DFT results

Q: What does DFT-r2SCAN give for a (20-3)-oriented surface of Ag<sub>16</sub>In<sub>15</sub>SbSe<sub>16</sub>S<sub>16</sub> (space group C2)?
A: The specific surface energy is 0.4 J/m2.

Q: What does DFT-r2SCAN give for a v<sub>O</sub><sup>0</sup> center in GaSnO<sub>2</sub> (space group R-3m)?
A: The change in total cell magnetization due to one vacancy is 0.00 Bohr magnetons.

Q: What does DFT-r2SCAN give for the (010) surface of KGeON (space group Pca21)?
A: The E<sub>vac</sub> − E<sub>VBM</sub> is 3.1 eV.

Task: estimate the r2SCAN+U result for Ba<sub>5</sub>Gd<sub>8</sub>Co<sub>4</sub>O<sub>21</sub> (space group I4/m).
Answer: formation enthalpy -3.1 eV atom⁻¹

Task: estimate the DD-RSH-CAM with spin-orbit coupling result for Ag2SiS3 (space group P21/c).
Answer: computed band gap 3.1 eV

Task: estimate the r2SCAN+rVV10 result for Sr<sub>2</sub>Pr<sub>2</sub>NiCrO<sub>8</sub> (space group Amm2).
Answer: conduction-band density of states effective mass 3.32 m_0, m*<sub>DOS</sub>,h 1.64 m_0, smallest vertical gap to the next band up among states near the conduction band edge 1.87 eV, m*<sub>e</sub> along the lightest axis 1.96 m_0, m*<sub>e</sub> along the heaviest axis 23.32 m_0 and magnitude of the exchange splitting of the conduction band edge 1.35 eV

Q: What does DFT-r2SCAN give for FeCo<sub>7</sub> (space group Fm-3m)?
A: The transport spin polarisation P<sub>t</sub> (negative for minority spin) is 58 %, the lowest plasma frequency ω<sub>p</sub> along any direction is 7.06 eV, the maximum directional plasma frequency ω<sub>p</sub>,max is 7.06 eV, the resistivity–mean free path product is 7.6 10⁻¹⁶ Ω m², the ρ<sub>0λ</sub> along the optimal transport axis is 7.6 10⁻¹⁶ Ω m² and the ρ<sub>0λ</sub> along the worst transport axis is 7.6 10⁻¹⁶ Ω m².

Q: What does r2SCAN+rVV10 give for Mg2CdSe3 (space group I-4m2)?
A: The formation enthalpy is -1.2 eV atom⁻¹.

Q: What does derived from r2SCAN+rVV10, and from the RPA on the lowest face (on RPBE's orbitals, with r2SCAN+rVV10's relaxation) give for half-Heusler LiMgSb (space group F-43m)?
A: The RPA Griffith toughness is 0.297 MPa √m.

Task: estimate the DFT-r2SCAN result for UNiIr (space group Imma).
Answer: formation enthalpy -0.5 eV atom⁻¹

Task: estimate the r2SCAN+rVV10 result for CsBiS<sub>2</sub> (space group R-3m).
Answer: compression modulus 43 GPa

Q: What does Boltzmann equation in r2SCAN+rVV10 give for La<sub>2</sub>Al<sub>2</sub>Ge (space group Cmcm) (temperature: 300) (remark: without scattering by electrons or spins; metallic, and in good metals electrons carry most of the heat; the lattice part leaves out scattering by electrons, so may be too high)?
A: The mean κ<sub>lat</sub> at T = 300 K obtained by solving the phonon Boltzmann equation with r2SCAN force constants is 4.66 W/(m K), the lattice thermal conductivity along the least conductive direction at 300 K (BTE, r2SCAN) is 3.20 W/(m K) and the lattice thermal conductivity anisotropy ratio κ<sub>max</sub>/κ<sub>min</sub> at 300 K (BTE, r2SCAN) is 1.85.

Task: estimate the r2SCAN+rVV10 result for Pb2SeI2 (space group R-3m).
Answer: net magnetic moment μ 0.0 Bohr magnetons per atom

Task: estimate the DD-r2SCANH with spin-orbit coupling result for BaVN<sub>2</sub> (space group Cmce).
Answer: computed band gap 0.8 eV

Task: estimate the RPBE result for the (010) surface of CrB-type ScSi (space group Cmcm).
Answer: E<sub>ads</sub>(N) from RPBE -0.55 eV

Task: estimate the r2SCAN+rVV10 result for the (010) surface of Ag2HgGeTe2S2 (space group C2) (remark: may be polar).
Answer: specific surface energy 0.4 J/m2

Q: What does DFT-r2SCAN give for a (001)-oriented surface of Ce<sub>5</sub>Si<sub>3</sub> (space group I4/mcm)?
A: The specific surface energy is 0.9 J/m2.

Q: What does DD-r2SCANH with spin-orbit coupling give for La<sub>2</sub>GeS<sub>5</sub> (space group P2<sub>1</sub>/c)?
A: The DD-r²SCANH E<sub>g</sub>(min. direct) − E<sub>g</sub>(fundamental) is 0.17 eV.

Task: estimate the DFT-PBEsol result for a (10-13)-oriented surface of Y<sub>2</sub>ScS<sub>3</sub> (space group P-3m1).
Answer: specific surface energy 0.9 J/m2

Q: What does DFT-r2SCAN give for MgHg<sub>2</sub>Se<sub>3</sub> (space group Imm2)?
A: The ε<sub>elec</sub> from r2SCAN is 8.19.

Task: estimate the DFT-r2SCAN result for a dilute Au solute in Zr3Si2 (space group P4/mbm).
Answer: enthalpy of dissolution per Au atom -0.40 eV, enthalpy of solution of Au at saturation 0.48 eV and misfit volume of Au 6.6 Å3

Task: estimate the DFT-r2SCAN result for a (10-11)-oriented surface of D019 WCo<sub>3</sub> (space group P6<sub>3</sub>/mmc).
Answer: specific surface energy 3.1 J/m2

Task: estimate the DFT-r2SCAN result for Cu<sub>2</sub>MgSiSe<sub>3</sub>S (space group Pmn2<sub>1</sub>).
Answer: mean atomic volume 21 Å^3/atom

Task: estimate the DFT-r2SCAN result for the (101) surface of Zn16Si16Sb31P (space group C2) (remark: may be polar).
Answer: specific surface energy 0.7 J/m2

Task: estimate the DFT-r2SCAN result for a (331)-oriented surface of L21 ScNi<sub>2</sub>Ga (no spin).
Answer: specific surface energy 1.7 J/m2

Q: What does DFT-r2SCAN give for TiAuAl (space group P6<sub>3</sub>/mmc)?
A: The mass per unit volume is 9.19 g/cm3, the E<sub>hull</sub> (compound itself excluded from the hull) is -33 meV atom⁻¹, the cohesion energy is 4.46 eV atom⁻¹ and the D(E<sub>F</sub>) is 0.57 per eV per atom.

Q: What does DFT-r2SCAN give for a (111)-oriented surface of MgPd<sub>2</sub>In<sub>3</sub> (space group Cmcm)?
A: The E<sub>vac</sub> − E<sub>F</sub> is 3.7 eV.

Task: estimate the DFT-r2SCAN result for β′-MoO<sub>3</sub>.
Answer: net magnetic moment μ 0.0 Bohr magnetons per atom

Task: estimate the DFT-r2SCAN result for Ti<sub>7</sub>Co<sub>16</sub>Ge<sub>8</sub>Bi (space group Fm-3m).
Answer: maximum local moment m<sub>max</sub> 1.26 Bohr magnetons, volume magnetization μ<sub>0M</sub> 0.49 T, magnitude of the spin polarization at the Fermi level 99 % and energy by which FM order is favored over the best competing order 128 meV per magnetic atom

Q: What does DFT-r2SCAN give for PrHf<sub>2</sub>F<sub>11</sub> (space group Ibam) (remark: 4f moments left out)?
A: The net magnetic moment μ is 0.0 Bohr magnetons per atom.

Q: What does DFT-r2SCAN give for a (321)-oriented surface of TiPt<sub>12</sub>In<sub>3</sub> (space group Im-3m)?
A: The specific surface energy is 1.9 J/m2.

Task: estimate the r2SCAN+rVV10 result for Tl-2234 (Tl<sub>2</sub>Ba<sub>2</sub>Ca<sub>3</sub>Cu<sub>4</sub>O<sub>12</sub>).
Answer: maximum local moment m<sub>max</sub> 0.44 Bohr magnetons, volume magnetization μ<sub>0M</sub> 0.00 T, magnitude of the spin polarization at the Fermi level 0.00 % and energy by which FM order is favored over the best competing order -31 meV per magnetic atom